Calculations on 2H-SiC with HSE06 hybrid DFT yield a formation energy from the elements of -0.27 eV per atom. In experiments on SiC (cubic, beta, F-43m), the formation enthalpy is -65.3 kJ/mol (298.15 K).

With r²SCAN+U, we obtain for cubic CsWF7 [Pa-3] a formation energy from the elements of -2.96 eV per atom.

With r2SCAN meta-GGA, we obtain for tetragonal Nb4NiBi2 [I4/mcm] a formation energy from the elements of -0.08 eV per atom.

Calculations on hexagonal ScOsP [P-62m] with r2SCAN meta-GGA yield a formation energy from the elements of -1.09 eV per atom.

Calculations on orthorhombic La2SiO4Se [Pbcm] with r2SCAN meta-GGA yield a formation energy from the elements of -3.34 eV per atom.

With r²SCAN+rVV10, we obtain for triclinic Fe3Al2Si3 [P-1] a formation energy from the elements of -0.31 eV per atom.

Calculations on gamma-Li3PS4 with r²SCAN+rVV10 yield a formation energy from the elements of -1.08 eV per atom.

Calculations on orthorhombic InSb3S6 [Cmc2_1] with HSE06+D3 yield a formation energy from the elements of -0.30 eV per atom.

With DFT (PBEsol), we obtain for C40 TiSi2 [P6222] a formation energy from the elements of -0.65 eV per atom. Experiment gives TiSi2 (Fddd) a formation enthalpy of -42.9 kcal/mol (298 K).

With r2SCAN meta-GGA, we obtain for orthorhombic TlCuThSe3 [Cmcm] a formation energy from the elements of -1.24 eV per atom.

Calculations on tetragonal scheelite BiVO4 [I4_1/a] with HSE06 hybrid DFT yield a formation energy from the elements of -1.95 eV per atom.

With r²SCAN+rVV10, we obtain for cubic IrAsSe [P2_13] a formation energy from the elements of -0.62 eV per atom.

Calculations on inverse spinel Zn2SnO4 [P4_122] with r2SCAN meta-GGA yield a formation energy from the elements of -1.73 eV per atom.

Calculations on monoclinic Cu8Mg4Ge4Te15S [Cm] with HSEsol yield a formation energy from the elements of -0.40 eV per atom.

Calculations on Bi2MoO6 [Cmce] with r²SCAN+rVV10 yield a formation energy from the elements of -1.76 eV per atom.

Calculations on rhombohedral Sr3WO6 [R-3] with HSE06 hybrid DFT yield a formation energy from the elements of -2.78 eV per atom.

With r²SCAN+U, we obtain for trigonal BaVTeO6 [P-31c] a formation energy from the elements of -2.24 eV per atom.

Calculations on orthorhombic La3GaO6 [Cmc2_1] with HSE06 hybrid DFT yield a formation energy from the elements of -3.19 eV per atom.

Calculations on P4O3S6 [P21/m] with r²SCAN+rVV10 yield a formation energy from the elements of -0.83 eV per atom.

Calculations on triclinic V7O13 [P-1] with r²SCAN+U+rVV10 yield a formation energy from the elements of -2.49 eV per atom. Experimentally, V7O13 (P-1) has a formation enthalpy of -4811.5 kJ/mol (298 K).

Calculations on orthorhombic La2CrN3 [Immm] with r²SCAN+rVV10 yield a formation energy from the elements of -1.34 eV per atom.

With r2SCAN meta-GGA, we obtain for VIr2 [P-3m1] a formation energy from the elements of -0.14 eV per atom.

Calculations on cubic HoZrAl4 [F-43m] with r2SCAN meta-GGA yield a formation energy from the elements of -0.58 eV per atom.

Calculations on monoclinic Ga2Si2O7 [C2/m] with r2SCAN meta-GGA yield a formation energy from the elements of -2.54 eV per atom.